| compound | symmetry | case | method | remark | result |
|---|---|---|---|---|---|
| Ag₃PO₄ | I4̄2m | hole transport | r2SCAN + spin-orbit coupling | The undoped crystal's own electrons and holes change the coefficient by 10 μV/K or more up to 10¹⁹ per cm³ at 600 K and up to 10²⁰ at 900 K, and the second set's often at heavier doping and lower temperature too. Those values, of which some even have their sign reversed, hang on the gap, and on giving electrons and holes the same relaxation time. r2SCAN usually makes a gap too narrow. HSE06 gives these bands a gap of 1.64 eV | Seebeck coefficient at 600 K (doping 1e+18 per cm³) -134 μV/K; Seebeck coefficient at 600 K (doping 1e+19 per cm³) 422 μV/K; Seebeck coefficient at 600 K (doping 1e+20 per cm³) 361 μV/K; Seebeck coefficient at 600 K (doping 1e+21 per cm³) 174 μV/K |
| open-framework Si (Si24) | - | hole transport | HSE06 + spin-orbit coupling | - | Seebeck coefficient at 600 K (doping 1e+18 per cm³) 485 μV/K; Seebeck coefficient at 600 K (doping 1e+19 per cm³) 289 μV/K; Seebeck coefficient at 600 K (doping 1e+20 per cm³) 116 μV/K |